orthorhombic In2SSe2 in No. 44 / PBEsol / G_H: 13.15 GPa / Hill-averaged Young's modulus: 33.32 GPa / polycrystalline Poisson's ratio ν (Hill average): 0.267 / longitudinal wave speed c_L in a polycrystal: 2.866 km/s / polycrystalline shear wave velocity: 1.616 km/s